Calculated properties

Compound  Symmetry  System  Theory  Result
La2CoPtO6  P21/c  at 600 K  r2SCAN+U  cubic anharmonic force as a percentage of the harmonic force at classical thermal displacements 24; % of heat-carrying phonon scattering from 4ph processes 10; percentage contribution of tunneling to thermal conductivity 21
rhombohedral Mg₂GaVO₆  R3, No. 146  -  r²SCAN  Mg-projected mean phonon frequency 335 cm⁻¹; Ga-projected mean phonon frequency 209 cm⁻¹; V-projected mean phonon frequency 358 cm⁻¹; O-projected mean phonon frequency 460 cm⁻¹